Computed values

Q: What does MACE-MPA-0 (machine-learned potential) give for lead metastannate (PbSnO3) (P4mm)?
A: The heat of formation is -1.53 eV/atom.

Q: What does WC give for LiYNCl (R3m)?
A: The average electron effective mass is 0.69 m₀.

Q: What does PET-OMat-S (machine-learned potential) give for GaVCGe (P3m1)?
A: The polycrystalline shear modulus in the Voigt-Reuss-Hill approximation is 24.38 GPa, the polycrystalline Young's modulus (Hill) is 67.55 GPa, the c11 is 115.7 GPa, the c12 is 80.47 GPa, the c13 is 81.11 GPa and the c33 is 186.2 GPa.

Task: estimate the GFN1-xTB (tight binding) result for ReMo3S8 (P-6m2) (remark: doubtful: it relaxed to a cell whose proportions differ from the given one's by over 8%).
Answer: lowest optical-branch frequency at the BZ center (negative for an imaginary mode) 11.42 1/cm

Q: What does PW91 give for lanthanum scandium oxide (LaScO3) (I4/mcm)?
A: The average electron effective mass is 0.84 m₀.

Q: What does GGA-PBE give for Sn5S4Te (I4/m)?
A: The calculated bandgap is 0.00 eV.

Q: What does CHGNet 0.3.0 (machine-learned potential) give for orthorhombic zinc silicon nitride (Pna21) (-3% axial strain along [010] at fixed cross-section)?
A: The strain-induced change in total energy is 8.800 meV per atom and the σ (uniaxial, tension positive) is -9.070 GPa.

Q: What does PBE+D3(BJ) give for Ga3Al2Sb5 (C2)?
A: The calculated smallest direct gap is 0.591 eV.
In experiments on Al0.4Ga0.6Sb (alloy, F-43m), the band gap is 1.16 eV (300 K, cast ingot, p-type 8.6e17 to 2.8e18 cm-3, optical).

Task: estimate the r²SCAN result for CaNi2SiO6 (Cc).
Answer: maximum site-projected spin moment 1.720 Bohr magnetons

Task: estimate the rev-vdW-DF2 result for an atomically thin sheet of dibismuth tritelluride (Bi2Te3).
Answer: valence band maximum below the vacuum level 5.58 eV

Task: estimate the GGA-PBEsol result for Mg2SnSiO6 (R3) (+3% [0001] uniaxial strain).
Answer: a-axis lattice constant 5.021 Å, c-axis lattice parameter 14.03 Å, ρ 4.737 g/cc, nearest-neighbor distance averaged over all atoms 1.890 Å, shortest Sn–neighbor distance in the first coordination shell 2.027 Å and maximum first-shell bond length around tin 2.115 Å

Q: What does LDA give for AlInN2 (R-3m) (+0.75% uniaxial strain along [0001])?
A: The average lateral strain is -0.128 %.

Task: estimate the PET-OMat-S (machine-learned potential) result for Na2Mn3VO8 (R-3m) (remark: without LO-TO splitting).
Answer: highest phonon wavenumber at q = 0 (without LO–TO splitting) 620 1/cm

Q: What does GGA-PBEsol give for Sc2GaAlO6 (R3)?
A: The heat of formation is -3.01 eV/atom.

Task: estimate the MACE-MPA-0 (machine-learned potential) result for AlInGa4As6 (Cm) (ε_biax = +2.4% in the (001) plane) (remark: without LO-TO splitting).
Answer: highest phonon wavenumber at q = 0 (without LO–TO splitting) 317 1/cm

Task: estimate the GGA-PBEsol result for YSc2In2N5 (Imm2) (ε_biax = +2% in the (001) plane).
Answer: hole effective mass (harmonic mean over directions) 0.296 m₀